Relaxed structures from a DFT study of the Al vacancy at the perfect basal screw dislocation in AlN (P63mc)

They can include metastable forms and reference structures, such as a clean host or a free molecule. Learned potentials proposed many of the starting structures, and made any amorphous part.

The defect in the dipole's cell (Al287N288, charge -1), relaxed in r2SCAN:
575
Lattice="16.2484 -14.9327 1.5532 16.1962 14.9327 -1.5536 0 0 12.4276" pbc="T T T"
N 22.717 7.201 -0.602
Al 10.131 7.751 -0.648
Al 22.714 5.309 -0.503
N 11.927 7.165 -0.463
Al 20.923 7.782 -0.455
Al 11.936 10.23 -0.488
N 20.925 4.71 -0.357
Al 11.939 5.276 -0.407
N 17.325 7.178 -0.366
Al 15.529 7.766 -0.371
N 15.538 9.658 -0.374
N 20.933 9.678 -0.441
Al 17.327 10.257 -0.355
N 15.535 4.683 -0.293
Al 17.325 5.283 -0.297
N 17.336 12.151 -0.28
Al 15.541 12.742 -0.259
N 11.922 2.183 -0.178
Al 20.921 2.807 -0.221
N 17.319 2.197 -0.138
Al 15.528 2.787 -0.147
N 15.561 -0.3 0.1
N 20.983 -0.274 0.088
Al 17.35 0.299 0.057
Al 22.788 0.34 0.098
Al 15.561 -2.199 0.25
Al 11.955 0.282 0.153
N 3.778 2.203 0.19
Al 20.968 -2.174 0.299
Al 29.084 2.815 0.287
N 11.961 -2.807 0.364
N 10.199 -0.316 0.356
Al 22.76 -4.659 0.545
N 22.751 -2.752 0.465
Al 10.177 -2.201 0.518
Al 7.439 2.785 0.509
N 7.436 4.679 0.561
N 10.16 -5.271 0.663
N 25.415 2.202 0.83
Al 25.435 5.3 0.752
N 26.39 -5.298 0.852
Al 9.221 5.269 0.924
N 9.209 7.164 0.895
Al 23.634 7.782 0.928
Al 6.533 -4.667 0.959
N 6.524 -2.768 0.978
Al 26.412 -2.191 1.005
N 23.639 4.731 1.041
Al 23.654 2.83 1.149
N 20.018 7.19 1.112
Al 12.834 7.761 1.098
N 12.844 9.647 1.079
Al 20.023 10.261 1.128
N 28.198 -2.826 1.17
Al 4.733 -2.195 1.185
N 9.176 2.18 1.221
N 12.844 4.678 1.174
Al 14.633 5.277 1.243
Al 20.017 5.295 1.193
N 14.63 7.17 1.181
Al 18.223 7.773 1.181
N 18.231 9.666 1.19
Al 14.633 10.249 1.18
Al 6.486 0.324 1.313
N 18.225 4.695 1.264
N 14.648 12.137 1.271
Al 18.233 12.744 1.283
N 4.727 -0.298 1.383
N 14.621 2.188 1.42
N 20.004 2.208 1.357
Al 12.834 2.786 1.36
Al 18.218 2.796 1.393
N 31.822 -0.292 1.464
Al 1.146 0.307 1.478
Al 28.318 0.341 1.531
N 18.259 -0.29 1.628
Al 14.648 0.289 1.634
Al 20.055 0.312 1.607
N 14.669 -12.729 1.729
Al 18.245 -12.13 1.717
N 12.871 -0.311 1.722
N 14.659 -2.794 1.822
Al 18.26 -2.19 1.791
N 26.695 -0.457 1.803
N 23.689 -0.26 1.77
N 28.184 2.242 1.849
Al 4.684 2.807 1.783
N 18.258 -10.232 1.854
Al 14.671 -9.645 1.897
Al 20.05 -9.639 1.922
N 14.662 -7.751 1.938
Al 18.258 -7.16 1.925
N 18.261 -5.265 1.9
Al 14.66 -4.69 1.921
Al 20.059 -4.673 1.947
N 20.051 -2.775 1.856
Al 12.866 -2.207 1.886
Al 9.223 0.269 1.901
N 6.439 2.177 1.936
N 12.882 -10.225 2.005
N 20.052 -7.746 1.992
Al 12.864 -7.171 2.03
N 12.867 -5.278 2.024
Al 23.688 -2.17 2.035
N 23.654 -5.291 2.125
N 9.237 -2.782 2.12
Al 6.504 5.266 2.104
Al 23.658 -7.181 2.189
Al 9.247 -4.683 2.232
Al 26.425 2.926 2.203
N 9.231 -7.737 2.25
N 26.393 4.785 2.275
Al 25.452 -4.724 2.376
N 25.409 -2.869 2.415
Al 25.302 0.618 2.355
N 7.449 -5.25 2.493
Al 7.456 -2.189 2.52
N 10.152 4.676 2.527
N 22.716 7.198 2.503
Al 10.131 7.756 2.464
Al 22.714 5.301 2.598
N 11.926 7.166 2.641
Al 11.93 10.247 2.618
N 3.828 -2.778 2.739
N 7.505 -0.292 2.722
N 20.918 4.711 2.749
Al 11.939 5.277 2.699
N 17.323 7.179 2.74
Al 15.528 7.766 2.735
Al 20.923 7.781 2.65
N 15.538 9.656 2.732
N 20.933 9.677 2.666
Al 29.103 -2.18 2.765
N 22.667 2.195 2.757
Al 10.149 2.793 2.761
N 15.53 4.684 2.812
Al 17.32 5.285 2.807
Al 17.328 10.256 2.751
N 17.339 12.148 2.825
Al 15.545 12.741 2.845
N 11.923 2.182 2.929
Al 20.904 2.808 2.879
N 2.049 -0.291 3.005
N 29.231 -0.297 3.01
Al 3.822 0.314 2.988
N 17.307 2.197 2.962
Al 15.52 2.788 2.956
Al 30.952 0.307 3.064
N 15.549 -0.301 3.202
N 20.932 -0.291 3.211
Al 17.331 0.298 3.152
N 17.357 -12.726 3.254
Al 15.569 -12.131 3.295
Al 11.956 0.282 3.26
Al 22.721 0.304 3.271
N 3.783 2.204 3.3
N 15.57 -10.234 3.436
Al 17.36 -9.644 3.419
Al 17.356 -4.682 3.445
N 17.349 -2.786 3.353
Al 15.557 -2.2 3.355
Al 20.953 -2.191 3.413
Al 29.084 2.782 3.42
N 20.954 -10.23 3.476
N 17.357 -7.749 3.474
Al 15.56 -7.168 3.491
N 15.561 -5.273 3.477
N 20.962 -5.267 3.518
N 11.962 -2.808 3.472
N 26.516 -0.421 3.468
N 10.2 -0.316 3.463
Al 11.989 -9.627 3.595
N 11.963 -7.738 3.603
Al 20.961 -7.163 3.56
Al 11.959 -4.702 3.588
N 22.74 -2.76 3.58
Al 10.178 -2.201 3.626
Al 7.441 2.786 3.618
N 22.749 -7.774 3.724
Al 22.759 -4.661 3.653
N 25.381 2.263 3.659
N 7.438 4.679 3.67
Al 10.155 -7.176 3.788
N 10.161 -5.273 3.775
Al 25.428 5.273 3.861
N 26.386 -5.289 3.959
Al 26.354 -2.233 3.954
Al 9.223 5.271 4.033
N 9.212 7.166 4.004
Al 23.633 7.777 4.033
Al 6.532 -4.665 4.068
N 6.524 -2.766 4.087
N 23.625 4.714 4.143
Al 23.634 2.804 4.207
N 20.014 7.195 4.216
Al 12.834 7.762 4.201
N 12.844 9.647 4.177
Al 20.022 10.26 4.235
N 28.17 -2.796 4.27
Al 4.734 -2.195 4.294
N 9.177 2.18 4.329
N 12.842 4.68 4.282
Al 20.006 5.302 4.294
N 14.629 7.17 4.288
Al 18.219 7.775 4.287
N 18.229 9.668 4.298
Al 14.632 10.249 4.283
Al 6.488 0.324 4.423
N 18.215 4.699 4.369
Al 14.632 5.278 4.35
N 14.646 12.137 4.37
Al 18.232 12.743 4.39
N 4.729 -0.298 4.494
Al 28.12 0.235 4.503
N 14.62 2.189 4.528
N 19.973 2.208 4.456
Al 12.833 2.788 4.468
Al 18.196 2.801 4.495
N 31.844 -0.298 4.581
Al 1.156 0.307 4.593
N 18.209 -0.298 4.728
Al 14.645 0.288 4.741
Al 19.978 0.312 4.697
N 14.685 -12.723 4.844
Al 18.25 -12.129 4.83
N 12.869 -0.311 4.829
N 14.657 -2.795 4.93
Al 18.245 -2.197 4.898
N 23.665 -0.259 4.931
N 28.097 2.15 4.927
Al 4.686 2.809 4.893
N 18.26 -10.232 4.965
Al 14.669 -9.657 5.014
Al 20.051 -9.639 5.031
N 14.659 -7.759 5.049
Al 18.255 -7.163 5.034
N 18.254 -5.27 5.009
Al 14.659 -4.691 5.031
N 20.033 -2.792 4.963
Al 12.865 -2.207 4.994
Al 9.224 0.269 5.008
N 6.441 2.177 5.045
N 12.879 -10.249 5.125
N 20.051 -7.747 5.101
N 12.866 -5.281 5.139
Al 20.052 -4.684 5.053
Al 23.676 -2.145 5.144
Al 12.863 -7.174 5.151
N 23.668 -5.281 5.231
N 9.237 -2.782 5.228
Al 26.31 2.724 5.235
Al 6.506 5.271 5.212
Al 23.666 -7.173 5.296
Al 9.246 -4.683 5.34
N 9.226 -7.753 5.365
N 26.347 4.65 5.373
Al 25.459 -4.675 5.478
N 25.44 -2.787 5.498
N 7.449 -5.253 5.599
Al 7.456 -2.189 5.629
N 10.153 4.677 5.635
N 22.711 7.196 5.606
Al 10.128 7.772 5.569
Al 22.702 5.299 5.691
N 11.924 7.173 5.747
Al 11.942 10.235 5.726
N 3.827 -2.778 5.846
N 7.506 -0.293 5.831
N 22.619 2.222 5.842
Al 11.937 5.281 5.805
N 17.323 7.181 5.848
Al 15.527 7.767 5.842
Al 20.92 7.781 5.757
N 15.536 9.658 5.838
N 20.931 9.677 5.774
Al 29.096 -2.19 5.862
Al 10.149 2.794 5.869
N 15.53 4.684 5.92
N 20.9 4.724 5.851
Al 17.319 5.287 5.916
Al 17.324 10.258 5.857
N 17.331 12.152 5.931
Al 15.534 12.742 5.945
N 29.151 -0.309 6.024
N 11.924 2.183 6.038
Al 20.863 2.831 5.971
N 2.05 -0.293 6.12
Al 3.821 0.313 6.099
Al 30.891 0.295 6.127
N 17.306 2.197 6.075
Al 15.518 2.788 6.066
Al 22.536 0.334 6.238
N 15.541 -0.302 6.314
N 20.822 -0.309 6.288
Al 17.321 0.297 6.268
N 17.36 -12.726 6.366
Al 15.568 -12.135 6.411
Al 11.957 0.283 6.368
N 3.782 2.204 6.409
Al 17.359 -9.646 6.53
N 17.344 -2.788 6.465
Al 15.553 -2.2 6.465
Al 20.939 -2.207 6.512
Al 29.021 2.754 6.499
N 15.57 -10.24 6.55
N 20.957 -10.228 6.585
N 17.355 -7.752 6.585
Al 15.557 -7.174 6.602
N 15.559 -5.278 6.586
N 20.958 -5.272 6.626
Al 17.353 -4.684 6.555
N 11.961 -2.808 6.581
N 10.202 -0.316 6.571
Al 11.939 -9.68 6.699
N 11.941 -7.774 6.709
Al 20.96 -7.166 6.668
Al 11.956 -4.701 6.697
N 22.73 -2.787 6.68
Al 10.177 -2.2 6.733
Al 25.024 0.354 6.67
Al 7.441 2.787 6.725
N 22.753 -7.766 6.831
Al 22.756 -4.672 6.756
N 7.439 4.682 6.777
Al 10.147 -7.179 6.894
N 10.159 -5.277 6.883
N 26.587 -0.415 6.904
N 25.303 2.226 6.865
Al 25.422 5.237 6.957
N 26.384 -5.266 7.065
Al 26.424 -2.212 7.088
Al 9.224 5.275 7.138
N 9.215 7.171 7.109
Al 23.635 7.767 7.136
Al 6.532 -4.668 7.174
N 6.524 -2.769 7.195
N 23.607 4.722 7.243
Al 23.561 2.834 7.315
N 20.014 7.198 7.327
Al 12.836 7.756 7.309
N 12.849 9.636 7.287
Al 20.021 10.261 7.342
N 28.21 -2.825 7.382
Al 4.733 -2.196 7.401
N 9.177 2.18 7.436
N 12.843 4.683 7.389
Al 20.005 5.305 7.406
N 14.632 7.168 7.396
Al 18.219 7.777 7.395
N 18.227 9.67 7.404
Al 14.633 10.249 7.392
Al 6.487 0.324 7.53
N 18.217 4.698 7.477
Al 14.635 5.276 7.459
N 14.649 12.139 7.481
Al 18.226 12.744 7.495
N 4.729 -0.299 7.603
Al 28.142 0.246 7.6
N 14.622 2.19 7.64
N 19.983 2.21 7.569
Al 12.834 2.789 7.577
Al 18.2 2.801 7.608
N 31.798 -0.294 7.667
Al 1.127 0.304 7.691
N 18.209 -0.297 7.847
N 23.591 -0.256 7.788
Al 19.977 0.311 7.821
N 14.64 -12.732 7.936
Al 18.249 -12.13 7.94
N 12.87 -0.31 7.939
Al 14.646 0.29 7.854
N 14.655 -2.798 8.04
Al 18.244 -2.196 8.008
Al 4.686 2.809 8
N 18.26 -10.233 8.075
Al 14.647 -9.669 8.116
Al 20.051 -9.639 8.14
Al 18.255 -7.163 8.143
N 18.255 -5.269 8.118
Al 14.655 -4.695 8.138
N 20.034 -2.787 8.076
Al 12.865 -2.206 8.102
Al 9.224 0.269 8.115
N 28.085 2.16 8.052
N 12.854 -10.273 8.221
N 14.648 -7.768 8.155
N 20.051 -7.747 8.21
N 12.862 -5.292 8.243
Al 20.053 -4.681 8.162
Al 23.69 -2.157 8.213
N 6.44 2.177 8.152
Al 12.85 -7.19 8.252
N 23.678 -5.27 8.339
N 9.237 -2.782 8.335
Al 6.507 5.273 8.318
Al 23.671 -7.166 8.404
Al 9.245 -4.683 8.446
Al 26.3 2.71 8.408
N 9.229 -7.78 8.467
N 26.331 4.634 8.492
Al 25.47 -4.652 8.596
N 25.466 -2.752 8.637
N 7.451 -5.26 8.704
Al 7.456 -2.189 8.735
N 10.153 4.676 8.741
N 22.714 7.2 8.715
Al 10.127 7.773 8.676
Al 22.704 5.309 8.803
Al 11.947 10.224 8.834
N 7.506 -0.293 8.938
Al 11.937 5.281 8.914
N 11.923 7.173 8.856
Al 20.921 7.783 8.865
N 15.536 9.659 8.948
N 20.931 9.679 8.88
N 3.822 -2.777 8.953
Al 29.098 -2.202 8.974
N 22.664 2.232 8.959
Al 10.149 2.794 8.975
N 15.534 4.683 9.028
N 20.911 4.718 8.958
Al 17.323 5.286 9.027
N 17.324 7.18 8.956
Al 15.528 7.767 8.951
Al 17.324 10.259 8.966
N 17.329 12.154 9.04
N 11.923 2.184 9.144
Al 20.887 2.821 9.084
Al 15.532 12.742 9.057
N 2.032 -0.291 9.219
N 29.116 -0.308 9.155
Al 3.811 0.312 9.202
Al 30.873 0.293 9.233
N 17.315 2.198 9.189
Al 15.525 2.788 9.176
Al 22.676 0.343 9.291
N 15.55 -0.301 9.426
N 20.916 -0.287 9.377
Al 17.334 0.299 9.387
N 17.34 -12.729 9.466
Al 15.543 -12.142 9.503
Al 11.957 0.283 9.476
N 3.776 2.203 9.511
Al 17.351 -9.648 9.633
N 17.348 -2.785 9.577
Al 15.555 -2.2 9.574
Al 20.96 -2.188 9.611
Al 29.028 2.779 9.605
N 15.559 -10.245 9.651
N 20.958 -10.228 9.692
N 17.352 -7.752 9.69
Al 15.553 -7.175 9.703
N 15.56 -5.278 9.691
N 20.965 -5.265 9.733
Al 17.354 -4.682 9.662
N 11.96 -2.81 9.687
N 10.201 -0.315 9.677
Al 11.928 -9.691 9.802
N 11.936 -7.783 9.815
Al 20.962 -7.161 9.775
Al 11.955 -4.704 9.801
N 22.752 -2.767 9.772
Al 10.177 -2.2 9.84
Al 7.44 2.786 9.83
N 22.754 -7.762 9.936
Al 22.763 -4.664 9.858
N 7.437 4.679 9.882
Al 10.144 -7.186 9.996
N 10.157 -5.282 9.986
N 25.34 2.25 10.108
Al 25.431 5.248 10.076
N 26.384 -5.262 10.179
Al 9.221 5.272 10.243
N 9.21 7.166 10.213
Al 23.638 7.769 10.246
Al 6.533 -4.671 10.28
N 6.523 -2.77 10.3
Al 26.439 -2.218 10.279
N 23.615 4.736 10.355
N 20.018 7.193 10.434
Al 12.837 7.755 10.42
N 12.85 9.636 10.401
Al 20.022 10.262 10.449
N 28.224 -2.842 10.492
Al 4.732 -2.196 10.506
N 9.175 2.18 10.542
Al 23.572 2.859 10.455
N 12.844 4.68 10.495
Al 20.016 5.298 10.517
N 14.633 7.167 10.503
Al 18.223 7.774 10.503
N 18.229 9.668 10.511
Al 14.633 10.25 10.502
N 26.631 -0.451 10.581
Al 6.484 0.324 10.634
Al 25.194 0.475 10.555
N 18.227 4.695 10.586
Al 14.636 5.275 10.566
N 14.645 12.145 10.595
Al 18.228 12.744 10.602
N 4.725 -0.299 10.705
N 14.623 2.19 10.746
N 20.013 2.209 10.683
Al 12.835 2.788 10.682
Al 18.222 2.795 10.719
N 31.785 -0.291 10.777
Al 1.122 0.304 10.797
Al 28.231 0.295 10.787
N 23.584 -0.277 10.927
Al 20.054 0.311 10.93
N 14.635 -12.734 11.043
Al 18.241 -12.133 11.039
N 12.872 -0.31 11.045
N 18.259 -0.289 10.953
Al 14.649 0.29 10.962
N 14.657 -2.796 11.146
Al 18.26 -2.19 11.113
Al 4.682 2.807 11.103
N 18.257 -10.235 11.176
Al 14.649 -9.661 11.218
Al 20.049 -9.639 11.244
Al 18.257 -7.16 11.246
N 18.262 -5.264 11.222
Al 14.656 -4.693 11.243
N 20.054 -2.771 11.18
Al 12.866 -2.207 11.208
Al 9.222 0.269 11.221
N 28.132 2.205 11.182
N 12.856 -10.254 11.325
N 14.651 -7.762 11.261
N 20.051 -7.746 11.314
N 12.863 -5.29 11.346
Al 20.06 -4.67 11.268
Al 23.691 -2.181 11.334
N 6.438 2.177 11.256
Al 12.852 -7.187 11.353
N 23.674 -5.263 11.448
N 9.236 -2.782 11.44
Al 6.504 5.268 11.422
Al 23.667 -7.164 11.511
N 9.232 -7.773 11.575
Al 9.246 -4.682 11.551
Al 26.35 2.769 11.634
N 26.352 4.68 11.618
Al 25.471 -4.667 11.721
N 7.451 -5.259 11.812
N 25.456 -2.771 11.795
Al 7.455 -2.189 11.84
N 10.152 4.677 11.847
N 7.504 -0.293 12.042
N 3.824 -2.777 12.06
Al 29.092 -2.201 12.089
N 22.709 2.225 12.09
Al 10.148 2.794 12.081
N 2.037 -0.29 12.32
N 29.13 -0.297 12.334
Al 3.814 0.312 12.306
Al 30.902 0.298 12.369
N 17.344 -12.73 12.57
Al 15.552 -12.139 12.604
Al 17.355 -9.646 12.736
N 17.355 -2.781 12.678
N 15.564 -10.241 12.752
N 20.955 -10.23 12.796
N 17.355 -7.75 12.794
Al 15.559 -7.167 12.807
N 15.564 -5.272 12.795
N 20.965 -5.262 12.838
Al 17.359 -4.678 12.767
Al 11.948 -9.665 12.912
N 11.944 -7.763 12.923
Al 20.962 -7.16 12.88
Al 11.958 -4.699 12.905
N 22.75 -7.77 13.038
Al 10.15 -7.171 13.1
